Relaxed structures from a DFT study of interstitial O near the interface of amorphous SiO2 on monolayer MoS2

They can include metastable forms and reference structures, such as a clean host or a free molecule. Learned potentials proposed many of the starting structures, and made any amorphous part.

A periodic cell (H8Mo16O86S32Si41), relaxed in r2SCAN+rVV10:
183
Lattice="12.6898 0 0 0 10.9897 0 0 0 22.2049" pbc="T T T"
S 2.404 2.743 1.522
S 5.576 2.737 1.523
S 8.743 2.734 1.515
S 11.923 2.74 1.515
S 0.82 5.492 1.525
S 3.989 5.482 1.529
S 7.153 5.477 1.521
S 10.334 5.488 1.528
S 5.574 8.232 1.526
S 8.745 8.242 1.524
S 11.914 8.229 1.53
S 0.82 10.98 1.526
S 3.987 10.979 1.527
S 7.156 10.976 1.524
S 10.33 10.973 1.519
S 2.413 8.233 1.56
Mo 0.82 1.823 3.076
Mo 3.99 1.824 3.078
Mo 7.162 1.819 3.078
Mo 10.333 1.824 3.067
Mo 2.401 4.569 3.086
Mo 5.577 4.564 3.085
Mo 8.743 4.564 3.075
Mo 11.922 4.574 3.075
Mo 0.811 7.316 3.09
Mo 3.997 7.311 3.09
Mo 7.165 7.31 3.072
Mo 10.327 7.322 3.084
Mo 2.405 10.074 3.095
Mo 5.573 10.066 3.086
Mo 8.738 10.061 3.083
Mo 11.923 10.062 3.078
S 3.99 0.004 4.641
S 2.403 2.735 4.639
S 5.577 2.733 4.64
S 8.75 2.735 4.634
S 11.923 2.745 4.617
S 0.81 5.484 4.645
S 3.991 5.478 4.644
S 7.165 5.481 4.638
S 10.327 5.483 4.629
S 2.405 8.234 4.647
S 5.588 8.225 4.632
S 8.736 8.226 4.635
S 11.913 8.235 4.645
S 0.812 10.988 4.644
S 7.157 10.982 4.642
S 10.33 10.975 4.617
H 11.039 1.086 6.493
H 4.729 8.61 7.055
O 11.028 1.303 7.428
O 4.551 9.485 7.41
H 11.971 6.847 7.495
H 10.156 8.216 7.646
O 9.59 9.007 7.614
O 10.967 3.998 7.707
O 11.073 6.676 7.795
O 0.618 2.749 7.923
O 7.153 9.843 7.968
Si 11.676 2.6 8.112
Si 5.629 10.091 8.458
O 5.249 0.661 8.621
Si 10.845 5.306 8.662
Si 8.39 9.066 8.683
O 3.1 2.173 8.838
Si 1.55 2.361 9.21
O 9.343 5.372 9.238
O 7.936 7.581 9.156
O 5.524 3.107 9.447
Si 4.554 1.825 9.483
O 6.627 5.383 9.501
O 11.431 2.336 9.711
O 0.936 0.952 9.79
O 12.023 5.193 9.762
Si 8.024 6.13 9.819
O 5.551 9.373 9.901
O 8.784 9.845 10.037
Si 5.548 4.479 10.293
O 4.056 5.089 10.266
O 1.339 3.507 10.356
O 1.677 6.096 10.447
O 11.22 10.784 10.433
Si 12.155 1.107 10.49
Si 0.606 4.907 10.709
O 3.78 7.613 10.667
Si 3.172 6.186 11.045
Si 9.703 10.71 11.006
O 9.1 1.234 11.11
O 4.401 1.494 11.06
Si 4.555 8.939 11.079
O 3.447 10.091 11.334
O 8.119 6.072 11.435
O 5.88 4.343 11.88
O 12.455 1.491 12.038
O 10.571 5.964 12.006
Si 3.747 0.482 12.132
O 9.142 3.654 12.184
O 0.207 5.008 12.292
O 6.984 2.116 12.42
Si 8.609 2.132 12.365
Si 9.154 5.276 12.379
O 5.466 8.73 12.408
O 0.747 10.081 12.528
O 9.704 10.073 12.507
O 2.381 1.142 12.672
O 3.151 5.967 12.659
O 12.528 7.617 12.759
Si 0.854 0.672 12.909
Si 11.896 6.137 12.913
Si 6.073 3.28 13.077
O 4.787 0.09 13.317
Si 0.702 8.774 13.473
O 7.31 10.326 13.547
Si 5.787 9.824 13.568
O 9.089 1.32 13.706
O 4.667 2.774 13.713
O 2.221 8.221 13.695
Si 8.87 10.687 13.768
O 8.888 5.581 13.933
Si 2.793 6.739 14.038
O 6.901 3.884 14.343
O 0.482 0.877 14.458
O 11.429 5.991 14.461
O 1.617 6.006 14.908
O 4.155 6.837 14.924
O 0.074 9.275 14.898
O 5.522 9.127 14.99
Si 9.925 6.029 15.084
Si 4.076 2.842 15.229
O 2.824 3.83 15.23
O 9.393 10.068 15.15
O 9.347 7.462 15.554
Si 0.304 10.727 15.595
O 3.591 1.392 15.746
Si 6.781 3.669 15.948
Si 4.827 7.964 15.867
Si 1.821 4.819 16.001
O 5.206 3.432 16.237
O 9.95 4.977 16.31
Si 9.264 8.907 16.264
O 7.6 2.341 16.426
O 11.791 0.225 16.513
O 0.524 3.95 16.487
O 1.665 10.687 16.46
O 7.395 4.911 16.798
O 3.668 8.664 16.758
O 5.954 7.399 16.905
Si 2.696 0.832 16.971
O 7.874 9.149 17.088
O 10.535 8.943 17.245
O 2.467 5.449 17.356
Si 8.87 4.9 17.516
O 9.629 1.119 17.587
O 1.889 2.031 17.685
Si 8.375 2.09 17.84
Si 11.183 0.841 17.867
Si 0.631 3.047 17.86
O 3.662 0.076 18.02
Si 6.698 8.414 17.956
O 11.987 2.21 18.219
Si 3.874 9.464 18.154
O 8.975 3.52 18.349
O 9.202 6.151 18.459
O 5.465 9.321 18.551
H 6.647 0.946 18.729
O 0.002 8.523 18.694
Si 11.173 9.098 18.717
Si 2.131 5.256 18.942
O 7.388 1.505 18.975
O 11.278 10.698 19.038
O 0.998 4.079 19.056
O 2.745 8.883 19.158
O 7.446 7.828 19.264
O 1.527 6.601 19.59
Si 8.909 7.222 19.634
Si 1.323 8.204 19.593
O 3.52 4.843 19.657
O 10.145 8.296 19.701
H 3.592 4.898 20.612
O 8.734 6.513 21.071
O 0.923 8.761 21.056
H 9.52 6.189 21.524
H 1.609 8.753 21.735

A periodic cell (H16Mo32O173S64Si82), relaxed in HSE06+D3(BJ):
367
Lattice="12.6898 10.9897 0 -12.6898 10.9897 0 0 0 22.2049" pbc="T T T"
S -0.915 2.858 1.538
S -5.679 5.618 1.545
S -2.511 5.628 1.536
S -4.088 8.383 1.539
S -0.939 8.386 1.53
S 8.609 8.376 1.548
S -5.685 11.127 1.546
S -2.509 11.125 1.537
S 0.669 11.126 1.545
S 3.843 11.13 1.543
S 7.012 11.122 1.544
S 10.189 11.11 1.547
S -4.09 13.867 1.548
S -0.915 13.874 1.542
S 2.255 13.879 1.545
S 5.432 13.871 1.545
S 8.605 13.862 1.545
S 2.255 2.872 1.552
S 0.675 5.63 1.568
S 3.853 5.627 1.551
S -7.266 8.375 1.55
S 2.286 8.387 1.569
S 5.432 8.373 1.55
S -12.02 11.119 1.562
S -8.855 11.125 1.557
S -7.264 13.871 1.558
S -5.672 16.606 1.554
S -2.494 16.614 1.556
S 0.673 16.624 1.555
S 3.838 16.615 1.553
S -0.919 19.36 1.561
S 2.264 19.365 1.594
Mo 0.67 1.964 3.093
Mo -4.087 4.708 3.078
Mo -0.947 4.699 3.067
Mo 2.281 4.701 3.093
Mo 5.428 4.712 3.094
Mo 3.849 7.45 3.092
Mo -5.666 7.455 3.071
Mo -2.507 7.459 3.075
Mo 0.661 7.499 3.067
Mo 7.027 7.454 3.078
Mo -10.433 10.215 3.106
Mo -7.265 10.211 3.089
Mo -4.096 10.205 3.076
Mo -0.925 10.208 3.076
Mo 2.261 10.22 3.087
Mo 5.426 10.213 3.083
Mo 8.594 10.2 3.081
Mo 11.77 10.202 3.096
Mo 10.189 12.944 3.083
Mo -8.852 12.955 3.093
Mo -5.674 12.954 3.089
Mo -2.503 12.952 3.08
Mo 0.671 12.956 3.079
Mo 3.843 12.959 3.078
Mo 7.016 12.952 3.083
Mo -4.082 15.694 3.088
Mo -0.914 15.704 3.086
Mo 2.256 15.702 3.093
Mo 5.427 15.698 3.085
Mo -2.505 18.446 3.092
Mo 0.665 18.446 3.103
Mo 3.848 18.438 3.097
S 0.646 5.651 4.526
S -0.92 2.887 4.606
S 2.255 2.878 4.637
S -5.67 5.625 4.615
S -2.512 5.625 4.614
S 3.848 5.625 4.639
S -7.243 8.363 4.602
S -4.092 8.372 4.612
S -0.926 8.383 4.615
S 2.254 8.384 4.622
S 5.443 8.367 4.601
S 8.596 8.372 4.623
S -12.026 11.127 4.638
S -8.845 11.133 4.631
S -5.674 11.122 4.624
S -2.517 11.114 4.603
S 0.664 11.128 4.619
S 3.842 11.14 4.618
S 7.012 11.123 4.621
S 10.169 11.11 4.611
S -7.259 13.868 4.631
S -4.082 13.863 4.627
S -0.912 13.875 4.601
S 2.257 13.865 4.622
S 5.43 13.867 4.621
S 8.604 13.866 4.621
S -5.665 16.616 4.624
S -2.503 16.611 4.625
S 0.666 16.612 4.636
S 3.847 16.607 4.632
S -0.923 19.362 4.636
S 2.26 19.363 4.637
O 0.606 5.706 6.001
H -7.821 8.89 6.751
H 4.811 8.885 6.758
O -1.482 1.316 7.098
H -0.781 6.482 7.119
O -1.516 12.372 7.1
O -8.062 9.63 7.313
O 4.6 9.652 7.297
H -0.785 17.698 7.285
H -1.81 11.536 7.465
H 10.8 11.518 7.463
O -1.711 3.899 7.684
O -1.535 6.565 7.727
H -2.433 8.249 7.69
O -2.982 9.049 7.718
O 9.684 9.107 7.73
O -1.668 14.953 7.679
H -2.46 19.296 7.704
O -1.593 17.629 7.798
O 0.663 2.686 7.918
O 0.675 13.713 7.916
Si -0.964 2.516 8.039
O -5.474 9.822 7.982
O 7.185 9.818 7.993
Si -0.955 13.551 8.04
Si -7.008 10.096 8.437
Si 5.648 10.082 8.439
Si -1.805 5.228 8.612
Si -1.809 16.249 8.645
Si -4.251 9.044 8.714
Si 8.416 9.06 8.728
O -7.333 11.647 8.74
O 5.334 11.628 8.77
O -9.563 13.082 8.874
O 3.133 13.105 8.876
O -4.673 7.547 9.143
O 8.035 7.546 9.14
Si 1.571 2.286 9.208
O -3.302 5.326 9.209
Si 1.579 13.301 9.208
O -3.307 16.304 9.23
O -6.012 5.365 9.494
Si -8.1 12.813 9.529
Si 4.59 12.816 9.542
O -7.182 14.126 9.456
O 5.53 14.112 9.456
O -6.014 16.361 9.503
O -1.274 2.173 9.609
O -1.262 13.21 9.611
O 0.947 11.883 9.748
O 0.947 0.865 9.758
O -0.678 5.072 9.761
Si -4.604 6.089 9.796
O 5.472 9.203 9.777
O -7.175 9.252 9.798
O -0.656 16.11 9.765
Si -4.609 17.084 9.808
O -3.923 9.828 10.083
O 8.736 9.835 10.104
O 4.113 5.176 10.267
Si -7.12 15.495 10.299
Si 5.583 15.484 10.295
O 4.114 16.135 10.263
O 1.331 3.414 10.365
O 1.672 6.003 10.436
O -1.478 10.736 10.41
O 11.208 10.702 10.427
Si -0.519 12.034 10.447
O 1.336 14.428 10.365
O 1.692 17.015 10.438
Si -0.522 1.013 10.45
Si 0.601 4.823 10.699
Si 0.619 15.839 10.708
O 3.695 18.633 10.738
O 3.631 7.661 10.777
Si -8.132 8.94 11.037
Si 4.529 8.94 11.039
Si -2.981 10.687 11.03
Si 9.704 10.678 11.044
Si 3.142 6.175 11.062
O -3.562 12.207 11.129
O 9.139 12.204 11.14
O -8.257 12.535 11.115
O 4.422 12.562 11.131
Si 3.172 17.165 11.054
O -9.184 10.139 11.28
O 3.506 10.166 11.269
O -4.522 6.031 11.412
O -4.522 17.033 11.424
O -6.802 15.333 11.886
O 5.897 15.332 11.884
O -0.226 1.421 11.99
O -2.089 5.96 12.001
O -0.22 12.425 11.988
O -2.087 16.941 12.007
Si -8.916 11.483 12.139
Si 3.771 11.497 12.146
O -3.485 3.635 12.203
O -3.495 14.627 12.196
O 0.208 4.954 12.284
O -7.177 8.763 12.336
O 5.503 8.773 12.327
O 0.22 15.96 12.29
Si -3.492 5.258 12.373
O -5.667 13.129 12.437
Si -4.048 13.116 12.379
O 7.03 13.128 12.437
Si 8.65 13.115 12.385
Si -3.495 16.247 12.379
O 0.786 10.042 12.519
O -2.964 10.063 12.53
O 9.717 10.053 12.543
O 0.788 21.029 12.521
O 3.122 5.907 12.669
O -10.301 12.104 12.674
O 2.384 12.11 12.685
O 3.144 16.91 12.661
O -0.122 7.579 12.754
O -0.132 18.575 12.761
Si -0.763 6.104 12.903
Si -11.825 11.623 12.884
Si 0.86 11.625 12.885
Si -0.765 17.098 12.913
Si -6.594 14.281 13.085
Si 6.104 14.281 13.084
O -7.899 11.059 13.328
O 4.785 11.062 13.333
Si 0.729 8.738 13.468
Si -6.881 9.813 13.536
Si 5.801 9.814 13.534
O -5.366 10.334 13.542
O 7.315 10.335 13.546
Si 0.729 19.73 13.472
O 2.236 8.176 13.71
O -3.578 12.3 13.715
O 9.111 12.297 13.725
O -7.983 13.759 13.739
O 4.714 13.759 13.739
O 2.235 19.165 13.707
Si -3.809 10.683 13.778
Si 8.873 10.681 13.787
O -3.768 5.57 13.922
O -3.766 16.552 13.93
Si 2.795 6.69 14.043
Si 2.802 17.683 14.038
O 0.455 0.85 14.419
O -1.238 5.972 14.45
O 0.44 11.839 14.417
O -5.779 14.898 14.351
O 6.916 14.898 14.352
O -1.238 16.96 14.458
O 1.63 5.965 14.928
O 4.164 6.79 14.91
O -7.141 9.068 14.931
O 5.544 9.06 14.925
O 0.095 9.252 14.881
O 1.637 16.95 14.916
O 4.168 17.787 14.911
O 0.1 20.244 14.887
Si -2.737 6.027 15.072
Si -2.738 17.013 15.08
O -3.298 10.063 15.159
O 9.382 10.06 15.169
O 2.869 3.816 15.266
Si -8.57 13.823 15.252
Si 4.126 13.823 15.251
O 2.871 14.8 15.26
O -3.318 7.461 15.525
O -3.321 18.447 15.53
Si 0.315 10.707 15.564
Si 0.316 21.701 15.568
Si -7.848 7.937 15.829
Si 4.84 7.931 15.828
O -9.049 12.377 15.771
O 3.65 12.376 15.77
Si -5.871 14.655 15.949
Si 6.821 14.658 15.95
Si 1.839 4.786 16.021
Si 1.843 15.774 16.012
O -2.715 5.004 16.318
Si -3.421 8.89 16.256
Si 9.268 8.886 16.262
O -7.439 14.405 16.263
O 5.253 14.411 16.262
O -2.715 15.989 16.326
O -11.002 10.698 16.409
O 1.695 10.694 16.392
O -5.036 13.331 16.399
O 7.655 13.335 16.403
O 0.552 3.9 16.492
O -0.87 11.171 16.511
O 11.813 11.176 16.505
O 0.555 14.889 16.485
O -8.996 8.657 16.71
O 3.693 8.652 16.709
O -5.263 4.899 16.817
O -5.264 15.884 16.818
O -6.733 7.37 16.875
O 5.956 7.367 16.874
Si -9.969 11.801 16.963
Si 2.723 11.797 16.956
O -4.818 9.12 17.067
O 7.872 9.113 17.076
O -2.161 19.901 17.25
O -2.165 8.917 17.25
O 2.462 5.416 17.382
O 2.466 16.406 17.372
Si -3.784 4.893 17.525
Si -3.788 15.876 17.53
O -3.033 12.081 17.569
O 9.654 12.082 17.576
O 1.926 2.003 17.701
O 1.923 12.987 17.691
Si -4.273 13.064 17.814
Si 8.419 13.072 17.819
Si 0.655 3.004 17.865
Si -5.993 8.381 17.926
Si 6.694 8.374 17.93
Si -1.483 11.791 17.857
Si 11.205 11.79 17.857
Si 0.657 13.993 17.858
O -9.03 11.023 18.016
O 3.657 11.018 18.012
Si -8.815 9.422 18.126
Si 3.873 9.418 18.124
O -0.671 2.158 18.21
O -0.672 13.152 18.206
O -3.669 3.502 18.333
O -3.676 14.484 18.336
O -3.48 6.109 18.512
O -7.224 9.284 18.524
O 5.462 9.277 18.527
O -3.484 17.091 18.519
O -0.006 8.481 18.691
Si -1.518 9.066 18.718
H -5.868 11.775 18.749
O -0.005 19.469 18.698
Si -1.517 20.052 18.72
H 6.827 11.787 18.762
O -5.288 12.512 18.941
O 7.403 12.528 18.949
Si 2.122 5.226 18.97
O -1.404 10.665 19.029
O 11.287 10.662 19.027
Si 2.129 16.214 18.96
O 1.015 4.029 19.066
O -9.95 8.824 19.103
O 2.738 8.821 19.102
O 1.022 15.016 19.057
O -5.246 7.793 19.229
O 7.438 7.783 19.233
H 3.988 4.136 19.54
H 3.997 15.124 19.526
O 1.519 6.568 19.597
Si -3.781 7.215 19.65
Si 1.32 8.169 19.583
O 1.527 17.556 19.59
Si 1.325 19.155 19.585
O -2.556 8.286 19.701
Si -3.783 18.2 19.654
O -2.56 19.273 19.699
O 3.464 4.89 19.806
O 3.472 15.878 19.793
O 0.942 8.758 21.03
O 0.949 19.736 21.036
O -3.871 6.586 21.126
O -3.868 17.577 21.132
H -4.677 6.144 21.395
H -4.671 17.129 21.404
H 1.59 8.69 21.739
H 1.592 19.657 21.748

A periodic cell (H16Mo32O173S64Si82, charge -1, net moment 1 μB), relaxed in HSE06+D3(BJ):
367
Lattice="12.6898 10.9897 0 -12.6898 10.9897 0 0 0 22.2049" pbc="T T T"
S -0.979 2.897 1.513
S 2.193 2.912 1.526
S -5.757 5.662 1.529
S -2.588 5.681 1.53
S 3.797 5.669 1.523
S -7.332 8.414 1.538
S -4.16 8.429 1.523
S -1.005 8.44 1.511
S 2.221 8.44 1.547
S 5.376 8.424 1.532
S 8.557 8.423 1.532
S -12.083 11.156 1.542
S -8.916 11.163 1.535
S -5.75 11.17 1.524
S -2.574 11.174 1.521
S 0.609 11.178 1.532
S 3.785 11.183 1.525
S 6.953 11.17 1.526
S 10.127 11.155 1.535
S -7.321 13.914 1.534
S -4.146 13.914 1.531
S -0.975 13.922 1.529
S 2.192 13.928 1.536
S 5.366 13.921 1.537
S 8.536 13.91 1.528
S -5.723 16.652 1.53
S -2.546 16.659 1.548
S 0.613 16.667 1.549
S 3.775 16.657 1.545
S -0.977 19.402 1.549
S 0.613 5.681 1.55
S 2.2 19.402 1.582
Mo -1.012 4.739 3.037
Mo 0.595 7.557 3.043
Mo 0.608 2.004 3.064
Mo 2.224 4.743 3.064
Mo -4.17 4.754 3.061
Mo 5.377 4.759 3.064
Mo -5.732 7.494 3.058
Mo -2.572 7.52 3.058
Mo 3.784 7.498 3.061
Mo 6.974 7.497 3.055
Mo 8.531 10.246 3.065
Mo 11.712 10.244 3.082
Mo -10.496 10.256 3.084
Mo -7.327 10.257 3.068
Mo -4.166 10.254 3.055
Mo -0.99 10.256 3.057
Mo 2.206 10.27 3.067
Mo 5.367 10.267 3.062
Mo -8.911 12.997 3.065
Mo -5.735 12.996 3.065
Mo -2.562 13 3.064
Mo 0.608 13.006 3.067
Mo 3.778 13.005 3.067
Mo 6.954 12.996 3.067
Mo 10.124 12.995 3.062
Mo -4.14 15.742 3.07
Mo -0.974 15.746 3.078
Mo 2.195 15.746 3.087
Mo 5.362 15.748 3.079
Mo -2.562 18.491 3.079
Mo 0.602 18.49 3.092
Mo 3.781 18.479 3.085
S 0.585 5.694 4.487
S -0.978 2.933 4.577
S 2.192 2.921 4.604
S -5.737 5.671 4.608
S -2.578 5.673 4.581
S 3.792 5.669 4.603
S -7.308 8.41 4.582
S -4.156 8.423 4.592
S -0.988 8.432 4.596
S 2.193 8.43 4.594
S 5.38 8.412 4.568
S 8.535 8.416 4.603
S -12.081 11.173 4.612
S -8.907 11.179 4.606
S -5.741 11.168 4.602
S -2.584 11.16 4.581
S 0.604 11.171 4.597
S 3.784 11.183 4.6
S 6.95 11.167 4.604
S 10.106 11.161 4.59
S -7.32 13.916 4.6
S -4.145 13.908 4.604
S -0.975 13.917 4.59
S 2.193 13.908 4.612
S 5.368 13.91 4.607
S 8.541 13.913 4.601
S -5.726 16.66 4.599
S -2.566 16.656 4.611
S 0.604 16.658 4.627
S 3.783 16.654 4.625
S -0.984 19.407 4.624
S 2.196 19.41 4.622
O 0.545 5.745 5.967
H 4.836 8.987 6.648
H -7.807 9.013 6.652
O -1.294 1.254 7.099
H -0.804 6.441 7.071
O -1.545 12.372 7.099
H 10.586 11.745 7.201
H -0.862 17.633 7.168
O -8.061 9.671 7.307
O 4.582 9.656 7.292
H -1.799 11.512 7.435
O -1.705 3.87 7.682
O -1.531 6.538 7.714
H -2.425 8.245 7.671
O -2.965 9.05 7.725
O 9.649 9.073 7.694
O -1.682 14.944 7.691
H -2.473 19.279 7.679
O -1.594 17.616 7.789
O 0.708 2.706 7.927
O 0.661 13.699 7.917
Si -0.914 2.509 8.028
O -5.468 9.809 7.982
O 7.169 9.81 7.991
Si -0.97 13.539 8.039
Si -7 10.09 8.436
Si 5.632 10.076 8.43
Si -1.798 5.206 8.6
Si -1.812 16.246 8.646
Si -4.242 9.033 8.708
Si 8.406 9.054 8.716
O -7.295 11.636 8.797
O 5.332 11.621 8.785
O -9.531 13.075 8.896
O 3.125 13.098 8.876
O -4.656 7.531 9.129
Si 1.601 2.282 9.218
O -3.293 5.301 9.208
O 8.023 7.553 9.173
Si 1.57 13.292 9.204
O -3.303 16.313 9.252
O -6.004 5.351 9.487
Si 4.581 12.812 9.544
O -7.156 14.123 9.484
O 5.517 14.11 9.46
O -6.013 16.365 9.528
O -1.251 2.169 9.597
Si -8.072 12.809 9.559
O -1.268 13.197 9.614
O 0.972 0.86 9.756
O -0.669 5.052 9.753
Si -4.594 6.074 9.783
O -7.186 9.213 9.778
O 5.449 9.194 9.767
O 0.944 11.873 9.752
O -0.66 16.106 9.77
Si -4.607 17.089 9.829
O -3.925 9.814 10.085
O 8.747 9.852 10.075
O 4.117 5.163 10.29
Si -7.111 15.493 10.324
Si 5.585 15.484 10.293
O 4.125 16.152 10.267
Si -0.505 1.001 10.433
O 1.352 3.405 10.379
O 1.674 5.994 10.436
O -1.479 10.724 10.416
O 11.223 10.693 10.427
Si -0.523 12.024 10.447
O 1.331 14.419 10.363
O 1.693 17.004 10.441
Si 0.607 4.809 10.694
Si 0.616 15.831 10.707
O 3.628 7.649 10.803
O 3.671 18.642 10.773
Si -8.13 8.939 11.034
Si 4.524 8.934 11.039
Si -2.985 10.675 11.03
Si 9.715 10.678 11.026
Si 3.139 6.162 11.075
O -3.566 12.196 11.13
O 9.156 12.208 11.13
O -8.243 12.552 11.149
O 4.409 12.562 11.134
Si 3.168 17.163 11.064
O -9.164 10.155 11.275
O 3.5 10.159 11.278
O -4.517 6.025 11.401
O -4.52 17.031 11.446
O -6.794 15.335 11.913
O 5.902 15.328 11.883
O -0.213 1.409 11.977
O -2.083 5.962 11.989
O -0.222 12.415 11.99
O -2.082 16.936 12.016
Si 3.766 11.493 12.15
O -3.474 3.635 12.203
Si -8.906 11.487 12.154
O -3.489 14.619 12.197
O 0.209 4.943 12.28
O -7.163 8.771 12.327
O 5.511 8.777 12.319
O 0.223 15.952 12.291
Si -3.485 5.258 12.363
O -5.664 13.123 12.444
Si -4.045 13.109 12.38
O 7.042 13.126 12.427
Si 8.663 13.114 12.377
Si -3.488 16.238 12.39
O 0.792 10.032 12.522
O 9.71 10.047 12.524
O -2.968 10.053 12.53
O 0.806 21.018 12.525
O 3.103 5.886 12.681
O -0.11 7.57 12.745
O -10.295 12.099 12.687
O 2.381 12.103 12.7
O 3.14 16.893 12.67
O -0.123 18.568 12.763
Si -0.758 6.098 12.892
Si -11.82 11.615 12.881
Si 0.856 11.616 12.889
Si -0.756 17.092 12.915
Si -6.585 14.275 13.104
Si 6.116 14.276 13.08
O -7.898 11.05 13.347
O 4.786 11.06 13.332
Si 0.737 8.727 13.468
Si -6.877 9.806 13.541
Si 5.804 9.813 13.53
O 7.317 10.338 13.546
Si 0.737 19.722 13.479
O -5.364 10.332 13.556
O 2.241 8.165 13.718
O -3.57 12.293 13.716
O 9.121 12.291 13.715
O 4.729 13.753 13.741
O 2.239 19.15 13.723
Si -3.804 10.677 13.782
Si 8.878 10.675 13.774
O -7.974 13.758 13.763
O -3.763 5.58 13.91
O -3.75 16.534 13.944
Si 2.806 17.666 14.049
Si 2.798 6.678 14.054
O 6.932 14.892 14.346
O 0.445 0.845 14.413
O -1.23 5.97 14.438
O 0.424 11.827 14.419
O -5.757 14.879 14.368
O -1.223 16.958 14.463
O 4.183 6.777 14.896
O -7.137 9.045 14.926
O 5.545 9.057 14.919
O 0.098 9.237 14.88
O 1.646 16.93 14.931
O 4.176 17.766 14.915
O 0.101 20.241 14.888
O 1.646 5.968 14.969
Si -2.73 6.025 15.062
Si -2.721 17.005 15.09
O -3.284 10.058 15.159
O 9.391 10.05 15.152
O 2.886 3.821 15.296
Si -8.554 13.827 15.279
Si 4.144 13.814 15.254
O 2.874 14.772 15.263
O -3.304 7.458 15.525
O -3.31 18.439 15.534
Si -12.365 10.71 15.567
Si 0.33 10.691 15.564
Si -7.84 7.918 15.833
Si 4.854 7.917 15.817
O -9.035 12.381 15.796
O 3.692 12.363 15.784
Si 6.836 14.659 15.945
Si -5.852 14.644 15.969
Si 1.858 15.752 16.025
Si 1.861 4.789 16.061
O -2.706 4.987 16.295
Si -3.422 8.887 16.256
Si 9.273 8.884 16.255
O -7.419 14.409 16.278
O 5.267 14.42 16.258
O -2.685 15.985 16.337
O -10.984 10.691 16.389
O 1.732 10.674 16.353
O -5.03 13.313 16.423
O 7.665 13.333 16.401
O 0.571 3.905 16.526
O -0.83 11.147 16.542
O 11.833 11.18 16.515
O 0.569 14.872 16.504
O -8.991 8.639 16.709
O 3.702 8.623 16.704
O -5.246 4.9 16.809
O -5.23 15.873 16.826
O -6.725 7.354 16.877
O 5.977 7.353 16.854
Si 2.747 11.772 16.949
O -4.829 9.116 17.045
Si -9.963 11.791 16.976
O 7.874 9.113 17.063
O -2.161 19.912 17.246
O -2.179 8.92 17.263
O 2.486 5.413 17.425
O 2.495 16.377 17.38
Si -3.766 4.892 17.512
Si -3.757 15.861 17.542
O -3.003 12.074 17.56
O 9.662 12.077 17.57
O 1.912 1.976 17.714
O 1.936 12.953 17.683
Si -4.248 13.047 17.828
Si 8.431 13.073 17.816
Si 0.663 2.997 17.892
Si -5.985 8.371 17.927
Si 6.706 8.357 17.919
Si -1.461 11.776 17.876
Si 11.213 11.79 17.864
Si 0.682 13.969 17.873
O -9.029 11.001 18.022
O 3.662 10.983 18.014
Si -8.812 9.401 18.129
Si 3.878 9.383 18.123
O -0.675 2.163 18.225
O -0.648 13.134 18.229
O -3.65 3.502 18.322
O -3.638 14.466 18.338
O -3.441 6.119 18.477
O 5.467 9.244 18.524
O -7.223 9.261 18.527
O -3.453 17.073 18.532
O -0.001 8.474 18.66
Si -1.515 9.055 18.724
H -5.946 11.876 18.746
O 0 19.469 18.67
Si -1.511 20.051 18.715
H 6.858 11.777 18.781
O 7.417 12.535 18.95
Si 2.125 5.219 19.004
O -1.398 10.651 19.049
O 11.291 10.66 19.031
O -5.231 12.472 18.967
Si 2.148 16.204 18.971
O 1.02 4.017 19.096
O -9.949 8.799 19.099
O 2.743 8.777 19.094
O 1.066 14.983 19.072
O -5.219 7.791 19.216
O 7.457 7.767 19.215
O 1.477 6.554 19.622
Si -3.77 7.191 19.643
Si 1.308 8.159 19.578
H 4.045 15.177 19.595
O 1.502 17.54 19.566
Si 1.318 19.141 19.575
O -2.534 8.26 19.714
Si -3.768 18.19 19.656
O -2.548 19.267 19.693
O 3.502 4.845 19.758
O 3.487 15.919 19.823
H 3.527 4.866 20.715
O 0.914 8.785 21.001
O 0.925 19.723 21.016
O -4.004 6.5 21.065
O -3.862 17.581 21.135
H -4.671 17.163 21.434
H -3.269 6.235 21.627
H 1.529 8.721 21.741
H 1.54 19.637 21.754
